We ran DFT (r2SCAN) on the magnesium platinum arsenide Mg2Pt4As [P4/mmm] and found that its modulus of rigidity is 66 GPa and its E-modulus is 174 GPa.
We ran DFT (r2SCAN) on the lithium lutetium oxide LiLuO2 [I41/amd] and found that its modulus of rigidity is 66 GPa and its E-modulus is 165 GPa.
When Y3SbO7 [Cmcm] is calculated with DFT (r2SCAN), the modulus of rigidity is 96 GPa and the E-modulus is 242 GPa.
When Ti7C4Bi3 [Immm] is calculated with DFT (PBEsol), the modulus of rigidity is 59 GPa and the E-modulus is 146 GPa.
We ran r²SCAN+rVV10 on KGaSe2 [I4/mcm] and found that its modulus of rigidity is 20 GPa and its E-modulus is 49 GPa.
We ran DFT (r2SCAN) on Ti2Ir2Au2Al intermetallic [I4/mmm] and found that its modulus of rigidity is 81 GPa and its E-modulus is 212 GPa.
We ran DFT (r2SCAN) on TlPb15Te16 [Im-3m] and found that its modulus of rigidity is 22 GPa and its E-modulus is 56 GPa.
We ran r²SCAN+rVV10 on Sc2TeSe2 [R-3m] and found that its modulus of rigidity is 22 GPa and its E-modulus is 55 GPa.
When the niobium copper lead oxide Nb9Cu6Pb6O [Immm] is calculated with r²SCAN+U, the modulus of rigidity is 21 GPa and the E-modulus is 58 GPa.
We ran DFT (r2SCAN) on Lu6Pd16In7 intermetallic [Fm-3m] and found that its modulus of rigidity is 36 GPa and its E-modulus is 98 GPa.
When the hafnium niobium tungsten carbide Hf2NbWC4 [R-3m] is calculated with DFT (r2SCAN), the modulus of rigidity is 210 GPa and the E-modulus is 511 GPa.
Measurements on TiO2 (phase not stated) find a shear modulus of 113.54 GPa (single crystal, 298 K). Measurements on TiO2 (tetragonal) find a Young's modulus of 283 GPa. When TiO2 [Pmmm] is calculated with DFT (r2SCAN), the modulus of rigidity is 89 GPa and the E-modulus is 228 GPa.
When CaPdBi intermetallic [Pnma] is calculated with DFT (r2SCAN), the modulus of rigidity is 27 GPa and the E-modulus is 70 GPa.
When Li2GeSe3 [Cmc21] is calculated with DFT (r2SCAN), the modulus of rigidity is 14 GPa and the E-modulus is 36 GPa.
When Sc2CF [I41/amd] is calculated with DFT (r2SCAN), the modulus of rigidity is 90 GPa and the E-modulus is 215 GPa.
When CrTe7O16 [P1] is calculated with DFT (r2SCAN), the modulus of rigidity is 34 GPa and the E-modulus is 77 GPa.